Calculated properties

PBEsol run on Sc5Ge4 in Pnma, (010) surface finished: surface energy γ = 1.3 J/m2